Calculated properties

Sc4CP2 (I4/mmm)
functional: PET-OMat-S (machine-learned potential)
incompressibility: 101 GPa

Ta5W4Mo (P4/mmm), +3% uniaxial strain along [110]
functional: r2SCAN
a: 3.251 Å
unit cell dimension c: 16.01 Å
mass density: 17.06 g/cm³
mean nearest-neighbour (NN) spacing: 2.758 Å
shortest center-to-vertex distance in the W coordination polyhedron: 2.759 Å
distance from W to its farthest first-shell neighbor: 2.846 Å